DFT results

With HSE06 on r2SCAN geometries, we obtain for a Ga atom (bonded to 4 O; 3.32 Å from the defect) at interstitial H (charge -1; as a hydroxyl; nearest metals Ga at 2.4 Å, Ga at 2.5 Å, Ga at 2.5 Å, Ga at 2.7 Å and Ga at 2.8 Å) in amorphous In-Ga oxide (In:Ga = 1:5) (remark: such values missed their lab check; a learned potential made the glass; metals trap two of the electrons, and in HSE06 such forms are almost never as stable as charge +1; the sign means little, as η is near 1) a ⁷¹Ga C_Q of 14.0 MHz.

With LAK on r2SCAN geometries, we obtain for a Ga atom (bonded to 6 O at 1.90 to 2.12 Å) in amorphous Ga-Zn oxide (Ga:Zn = 5:1) (defect-free, quenched sample 7) (remark: such values missed their lab check; a learned potential made the glass) a ⁷¹Ga C_Q of -15.4 MHz.

With LAK on r2SCAN geometries, we obtain for a Ga atom (bonded to 5 O at 1.87 to 2.02 Å) in a-InGaZnO (In:Ga:Zn = 1:4:1) (sample 6, generated by quenching, no defect introduced) (remark: such values missed their lab check; a learned potential made the glass) a ⁷¹Ga C_Q of -14.6 MHz.